Calculated properties

Task: estimate the ωB97M-V/SMD//B3LYP-D4 result for Ga–P oxidation by Br₂(aq) in GaP modeled as the Ga(OH)₂(H₂O)-PH₂ cluster (3 additional explicit water molecules, 1 M etchant, stepwise oxidation) (remark: this method missed its lab check; no saddle was found, so a constrained structure stands in for it; in ωB97M-V/SMD it lies below a neighboring minimum, so is no barrier from that side; includes the metal's uptake of water; the metal may hold too few waters).
Answer: Gibbs energy of the first transition state relative to the separated reactants (P-Br forms and Br-Br breaks, 25 °C) 8.2 kJ/mol

Task: estimate the ωB97M-V/C-PCM//B3LYP-D4 result for the aqueous oxidation of the Si-Ge bond of SiH2F-GeH3 (a cluster model of SiGe) by HO2⁻ (3 further explicit waters, etchant at 1 mol/L, multistep oxidation) (remark: this method missed its lab check; no saddle was found, so a constrained structure stands in for it; in ωB97M-V/SMD it lies below a neighboring minimum, so is no barrier from that side).
Answer: first transition-state free energy referenced to the reactants at infinite separation (silicon–oxygen bond formation, 25 °C) 17.5 kJ mol⁻¹

Task: estimate the LC-ωPBE-D3(BJ)/SMD//B3LYP-D4 result for the aqueous oxidation of the Si-H bond of Si(OSiH3)(SiH3)(OH)-H (a cluster model of silicon with oxygen) by H2O2 (3 additional explicit water molecules, 1 M etchant, stepwise oxidation) (remark: this method missed its lab check; in ωB97M-V/SMD it lies below a neighboring minimum, so is no barrier from that side).
Answer: Gibbs energy of activation for TS1 measured from the separated reactants (Si-O formation and H transfer, 25 °C) 60.2 kJ mol⁻¹

Q: What does r²SCAN-D4/SMD//B3LYP-D4 give for rupture of the silicon–carbon bond of the low-k organosilicate model compound SiF₃-CH₃ by the HF₂⁻ anion in an aqueous medium (6 additional explicit H₂O, etchant at 1 mol L⁻¹, associative reaction path) (remark: this method missed its lab check; no saddle was found, so a constrained structure stands in for it)?
A: The Gibbs energy of activation for TS1 measured from the separated reactants (Si-F formation and H transfer, 25 °C) is 40.9 kJ mol⁻¹.

Task: estimate the ωB97M-V/SMD//B3LYP-D4 result for aqueous Ge-Si scission with H₃PO₄ as the etching species (Ge(SiH₃)(OH)₂-SiH₃ cluster for SiGe) (direct mechanism with no adduct intermediate, 3 additional explicit waters, etchant concentration 1 mol/L) (remark: this method missed its lab check; no saddle was found, so a constrained structure stands in for it).
Answer: G_rel(TS1) for Ge-O formation, Ge-Si scission and H transfer (T = 25 °C, separated reactants = 0) 158.7 kJ mol⁻¹

Task: estimate the PBE0-D3(BJ)/SMD//B3LYP-D4 result for the aqueous cleavage of the Si-O bond of Si(OH)3-OGe(OH)3 (a cluster model of SiGe's oxide) by water (helped by H3PO4) (3 additional explicit H₂O, etchant at 1 mol L⁻¹, associative reaction path) (remark: this method missed its lab check; in ωB97M-V/SMD it lies below a neighboring minimum, so is no barrier from that side).
Answer: first transition-state free energy referenced to the reactants at infinite separation (silicon–oxygen bond formation, 25 °C) 58.7 kJ mol⁻¹

Task: estimate the LC-ωPBE-D3(BJ)/SMD//B3LYP-D4 result for the aqueous cleavage of the Si-Si bond of SiH2-SiH2 in the ring SiH2(SiH2)5 (a cluster model of amorphous silicon) by water (neat H₂O, associative path, 3 added explicit H₂O) (remark: this method missed its lab check; in ωB97M-V/SMD it lies below a neighboring minimum, so is no barrier from that side).
Answer: relative Gibbs free energy of TS1 (Si-O bond forming and 2 H transfers, 25 °C, separated reactants set to zero) 120.7 kJ mol⁻¹ and TS3 Gibbs energy vs. free reactants (2 H transfers, 25 °C) 115.6 kJ mol⁻¹

Task: estimate the ωB97M-V/C-PCM//B3LYP-D4 result for the aqueous cleavage of the Si-Si bond of SiH-Si across the dimer of a nine-atom cage cut from Si(100) and capped with H (a cluster model of silicon) by HF (direct mechanism with no adduct intermediate, 3 additional explicit waters, etchant concentration 1 mol/L) (remark: this method missed its lab check; no saddle was found, so a constrained structure stands in for it).
Answer: Gibbs energy of the first transition state relative to the separated reactants (Si-F forms, Si-Si breaks and 2 H transfers, 25 °C) 109.8 kJ/mol